First-principles data

1. near-interface Si dangling bond backed by three C, SiO₂ on 4H-SiC(11̄00), 0.2 Å into the 4H-SiC from interface 1, total charge 0, reaction: Si• + HF → Si-F + H: LC-ωPBE (remark: one path at one site in one model; the released atom ends up bonded, not free; not checked against measurements) energy of the initial state relative to the neutral dangling bond alone and HF in the gas -0.25 eV